Computed values

* Bi2S3 in Pccn: revTPSS hole effective mass (harmonic mean over directions) 0.507 mₑ
* TaNO in C2/m, no. 12, +2.25% shear strain between [100] and [010]: DFT (r2SCAN) (remark: doubtful) hole effective mass (harmonic mean over directions) 1.140 mₑ
* Mg2Ge5ZnO8 in P4mm: r²SCAN+rVV10 (remark: doubtful: the gap is so narrow that the bands may be inverted) hole effective mass (harmonic mean over directions) 1.000 mₑ
* mazorite (Ba3P2O8): hybrid DFT (HSE06) (remark: doubtful: two programs disagree under PBEsol) hole effective mass (harmonic mean over directions) 2.093 mₑ